When p-type conduction in TlDySe<sub>2</sub> (space group R-3m) is calculated with r2SCAN + SOC, the Seebeck coefficient S at T = 600 K and doping concentration 1e+18 cm⁻³ is 429 uV/K, the Seebeck coefficient S at T = 600 K and doping concentration 1e+19 cm⁻³ is 238 uV/K and the Seebeck coefficient S at T = 600 K and doping concentration 1e+20 cm⁻³ is 89 uV/K.
When Zr<sub>2</sub>RuPdBi<sub>2</sub> (space group I-42d) (at a temperature of 600 K) is calculated with DFT-r2SCAN, the κ<sub>lat</sub> is 4.1 W/(m K), the lattice contribution to thermal conductivity in the isotopically pure limit is 4.1 W/(m K), the lattice thermal conductivity κ<sub>L</sub> for 100 nm grains is 2.8 W/(m K), the lattice thermal diffusivity α<sub>L</sub> is 2.2 mm²/s, the heat capacity at constant volume (C<sub>v</sub>) is 1.84 MJ/(m³ K) and the specific-heat-weighted anharmonic phonon linewidth in percent of frequency is 1.3.
When p-type conduction in PtSnSe<sub>4</sub> (space group P2/m) is calculated with r2SCAN + SOC (remark: The undoped crystal's own electrons and holes change the coefficient by 10 μV/K or more up to 10¹⁸ per cm³ at 600 K and up to 10¹⁹ at 900 K, and the second set's often at heavier doping and lower temperature too. Those values hang on the gap, and on giving electrons and holes the same relaxation time. r2SCAN usually makes a gap too narrow. HSE06 gives these bands a gap of 0.86 eV), the Seebeck coefficient S at T = 900 K and doping concentration 1e+18 cm⁻³ is 10 uV/K, the Seebeck coefficient S at T = 900 K and doping concentration 1e+19 cm⁻³ is 186 uV/K, the Seebeck coefficient S at T = 900 K and doping concentration 1e+20 cm⁻³ is 214 uV/K and the Seebeck coefficient S at T = 900 K and doping concentration 1e+21 cm⁻³ is 88 uV/K.
When triclinic MnC4H4O4·4H2O (space group P-1) is calculated with r2SCAN+U+rVV10, the ω<sub>max</sub> is 3536 cm⁻¹, the highest Γ-point LO phonon wavenumber is 3536 cm⁻¹, the average phonon wavenumber is 1096 cm⁻¹, the Debye temperature from the mean phonon frequency is 2103 K, the width of the widest forbidden frequency range between phonon bands is 1273 cm⁻¹ and the energy of zero-point lattice vibrations is 203.8 meV atom⁻¹.
We ran DFT-r2SCAN on Ba6Mg11F34 (space group P-1) (at 300 K) and found that its percentage ratio of third-order to harmonic forces under classical thermal sampling is 18, its four-phonon percentage of the total scattering rate of heat-carrying phonons is 9 and its percentage of κ<sub>lat</sub> carried by phonon coherences is 40.
When p-type conduction in Ge<sub>4</sub>SiS<sub>6</sub> (space group Cc) is calculated with r2SCAN + SOC, the Seebeck coefficient S at T = 600 K and doping concentration 1e+18 cm⁻³ is 672 uV/K, the Seebeck coefficient S at T = 600 K and doping concentration 1e+19 cm⁻³ is 474 uV/K, the Seebeck coefficient S at T = 600 K and doping concentration 1e+20 cm⁻³ is 278 uV/K and the Seebeck coefficient S at T = 600 K and doping concentration 1e+21 cm⁻³ is 96 uV/K.
We ran DFT-r2SCAN on Mn 2p in FeSi-type MnSi (reference: ferromagnetic MnP, in space group 62) and found that its core-level binding energy referenced to the Fermi level is 638.45 eV, its binding energy shift ΔE<sub>B</sub> is -0.25 eV, its initial-state contribution to the core-level shift is -0.47 eV and its core-level shift due to final-state effects is 0.22 eV.
When γ′-GaSe (at a temperature of 300 K) is calculated with r2SCAN+rVV10, the κ<sub>lat</sub> is 15 W/(m K), the lattice contribution to thermal conductivity in the isotopically pure limit is 16 W/(m K), the lattice thermal conductivity κ<sub>L</sub> for 100 nm grains is 7.2 W/(m K), the lattice thermal diffusivity α<sub>L</sub> is 9.6 mm²/s, the heat capacity at constant volume (C<sub>v</sub>) is 1.58 MJ/(m³ K) and the specific-heat-weighted anharmonic phonon linewidth in percent of frequency is 0.68. As measured, GaSe (phase not stated) has a thermal conductivity of 9 W/(m K) (in the basal plane).
When BaCoOsO<sub>6</sub> (space group P312) is calculated with r2SCAN+U, the mean onsite force constant of the barium atoms is 76 N/m, the mean onsite force constant of the cobalt atoms is 473 N/m, the mean onsite force constant of the osmium atoms is 776 N/m and the mean onsite force constant of the oxygen atoms is 236 N/m.
When La<sub>2</sub>Cu<sub>2</sub>O<sub>5</sub> (space group C2/m) is calculated with DFT-r2SCAN, the mean phonon frequency ⟨ω⟩ for La atoms is 136 cm⁻¹, the mean phonon frequency ⟨ω⟩ for Cu atoms is 213 cm⁻¹ and the mean phonon frequency ⟨ω⟩ for O atoms is 363 cm⁻¹.
When YMnS<sub>3</sub> (space group Pnma) (at a temperature of 300 K) is calculated with DFT-r2SCAN, the lattice thermal conductivity along the a axis is 1.6 W/(m K), the b-direction phonon thermal conductivity k<sub>ph</sub> is 1.9 W/(m K) and the lattice thermal conductivity along the c axis is 1.6 W/(m K).
When KNO3 phase IV (space group Pnma) is calculated with DFT-r2SCAN, the gravimetric heat capacity at constant volume (298 K) is 0.828 J g⁻¹ K⁻¹.
We ran DFT-r2SCAN on Sr<sub>2</sub>Pd<sub>4</sub>ZnSi<sub>3</sub> (space group P-4m2) and found that its (1/ρ)(dρ/dT) at 300 K is 0.35 % per K, its ρ(77 K) is 7.7 micro-ohm cm, its ρ<sub>wire</sub> (8 nm, 300 K, best of three axes) is 48 micro-ohm cm, its current-weighted carrier mean free path ℓ (300 K) is 4.2 nm, its Drude momentum relaxation time at 300 K is 5.7 fs and its electronic thermal conductivity LσT at 300 K (Wiedemann–Franz) is 18 W/(m K).
When NiPd<sub>3</sub>O<sub>6</sub> (space group Cmmm) is calculated with r2SCAN+U (remark: has imaginary modes; without LO-TO splitting), the highest-frequency Γ mode without LO–TO splitting is 743 cm⁻¹.
We ran HSE06 + SOC on electrons in MgSn(PO4)2 (space group C2/m) and found that its Seebeck coefficient S at T = 600 K and doping concentration 1e+18 cm⁻³ is -510 uV/K, its Seebeck coefficient S at T = 600 K and doping concentration 1e+19 cm⁻³ is -314 uV/K and its Seebeck coefficient S at T = 600 K and doping concentration 1e+20 cm⁻³ is -137 uV/K.
We ran r2SCAN+U and HSE06 on Ni(NO3)2 (space group Pa-3) and found that its highest LO frequency of the IR-active modes is 1483 cm⁻¹.
We ran r2SCAN and r2SCAN+rVV10 on spinel CdSc<sub>2</sub>Se<sub>4</sub> and found that its static dielectric constant κ is 15.5.
When MnPSe<sub>3</sub> (space group R-3) (at a temperature of 300 K) is calculated with r2SCAN+rVV10, the phonon frequency below which 50% of the heat is carried for a grain size of 100 nm is 46 cm⁻¹ and the phonon frequency below which 90% of the heat is carried for a grain size of 100 nm is 99 cm⁻¹.
We ran HSE06 + SOC on electrons in BaSnGe3O9 (space group P-6c2) and found that its Seebeck coefficient S at T = 300 K and doping concentration 1e+18 cm⁻³ is -373 uV/K, its Seebeck coefficient S at T = 300 K and doping concentration 1e+19 cm⁻³ is -185 uV/K and its Seebeck coefficient S at T = 300 K and doping concentration 1e+20 cm⁻³ is -52 uV/K.
When La<sub>4</sub>Ge<sub>3</sub>S<sub>12</sub> (space group R3c) is calculated with DFT-r2SCAN, the ω<sub>max</sub> is 422 cm⁻¹, the highest Γ-point LO phonon wavenumber is 422 cm⁻¹, the average phonon wavenumber is 200 cm⁻¹, the Debye temperature from the mean phonon frequency is 384 K, the width of the widest forbidden frequency range between phonon bands is 73 cm⁻¹ and the energy of zero-point lattice vibrations is 37.3 meV atom⁻¹.
We ran r2SCAN+U on MgMn<sub>2</sub>(PO<sub>4</sub>)<sub>2</sub> (space group P-1) (at a temperature of 300 K) and found that its phonon frequency below which 50% of the heat is carried for a grain size of 100 nm is 81 cm⁻¹ and its phonon frequency below which 90% of the heat is carried for a grain size of 100 nm is 221 cm⁻¹.
We ran DFT-r2SCAN on post-perovskite CaPtO<sub>3</sub> (at a temperature of 600 K) and found that its κ<sub>L</sub> ∥ a (within one 100 nm grain) is 17 W/(m K), its κ<sub>L</sub> along b in a single 100 nm grain is 3.4 W/(m K) and its intragrain lattice thermal conductivity along c for a grain size of 100 nm is 7.4 W/(m K).
When stannite Cu<sub>2</sub>CoSnS<sub>4</sub> is calculated with r2SCAN and PBEsol+U, the k²_max (thickness-shear mode) is 0.0 %, the maximum effective transverse piezoelectric coefficient e<sub>31</sub>,f is 0.05 C m⁻² and the largest energy harvesting figure of merit e<sub>31</sub>,f²/ε is 0 GPa.
When InP (at a temperature of 600 K) is calculated with r2SCAN+rVV10, the median phonon MFP for thermal transport is 250 nm, the median group velocity v<sub>g</sub> of the heat carriers is 2.5 km s⁻¹ and the median τ<sub>ph</sub> (heat carriers) is 97 ps.